{"compound": "(100) Zr₂O₂STe surface", "space_group": "#4", "system": "11.6 Å film", "method": "LDA", "avg. NN distance rNN [Å]": 2.240, "film thickness (nucleus to nucleus) [Å]": 10.85, "minimum nearest-neighbour distance [Å]": 1.904}
{"compound": "Li2Ga2Se3S", "space_group": "Cm", "system": "(010) surface, 7.9 Å film", "method": "PBEsol", "avg. NN distance rNN [Å]": 2.349, "film thickness (nucleus to nucleus) [Å]": 7.155, "minimum nearest-neighbour distance [Å]": 2.262}
{"compound": "GaVC2", "space_group": "P63mc", "system": "(11-20) surface, 4.9 Å film", "method": "PBEsol", "avg. NN distance rNN [Å]": 1.865, "film thickness (nucleus to nucleus) [Å]": 3.278, "minimum nearest-neighbour distance [Å]": 1.771}
{"compound": "Ni2GeSi", "space_group": "Pmn21", "system": "(010) surface, 16.2 Å film", "method": "PBE", "avg. NN distance rNN [Å]": 2.327, "film thickness (nucleus to nucleus) [Å]": 15.35, "minimum nearest-neighbour distance [Å]": 2.265}
{"compound": "(100) ordered HgS₀.₄Se₀.₄Te₀.₂ surface", "space_group": "#44", "system": "6.5 Å film", "method": "PBEsol", "avg. NN distance rNN [Å]": 2.580, "film thickness (nucleus to nucleus) [Å]": 5.007, "minimum nearest-neighbour distance [Å]": 2.494}
{"compound": "Pb3SeTe2", "space_group": "P-3m1", "system": "(10-10) surface, 7.8 Å film", "method": "PBEsol", "avg. NN distance rNN [Å]": 2.957, "film thickness (nucleus to nucleus) [Å]": 6.958, "minimum nearest-neighbour distance [Å]": 2.820}
{"compound": "hafnium germanate (HfGeO₄)", "space_group": "#119", "system": "(100) surface, 3.9 Å film", "method": "PBE", "avg. NN distance rNN [Å]": 1.876, "film thickness (nucleus to nucleus) [Å]": 3.200, "minimum nearest-neighbour distance [Å]": 1.812}
{"compound": "InGaSe2", "space_group": "P3m1", "system": "sheet, 4 layers", "method": "PBE+D3(BJ)", "avg. NN distance rNN [Å]": 2.572, "separation of the outermost nuclei along the surface normal [Å]": 29.57, "average layer-to-layer distance [Å]": 8.110}
{"compound": "(010) ordered Ga₀.₈Al₀.₂As surface", "space_group": "#8", "system": "8.2 Å film", "method": "PBE", "avg. NN distance rNN [Å]": 2.475, "film thickness (nucleus to nucleus) [Å]": 6.639, "minimum nearest-neighbour distance [Å]": 2.449}
{"compound": "(001) FeB-type titanium monosilicide surface", "space_group": "#62", "system": "10.0 Å film", "method": "PBE", "avg. NN distance rNN [Å]": 2.471, "film thickness (nucleus to nucleus) [Å]": 9.213, "minimum nearest-neighbour distance [Å]": 2.386}
{"compound": "iridium disulfide (IrS₂)", "space_group": "#205", "system": "(001) surface, 5.7 Å film", "method": "PBEsol", "avg. NN distance rNN [Å]": 2.294, "film thickness (nucleus to nucleus) [Å]": 4.131, "minimum nearest-neighbour distance [Å]": 2.283}
{"compound": "Sb4SeTe5", "space_group": "Cm", "system": "(010) surface, 6.3 Å film", "method": "PBE", "avg. NN distance rNN [Å]": 2.806, "film thickness (nucleus to nucleus) [Å]": 6.878, "minimum nearest-neighbour distance [Å]": 2.585}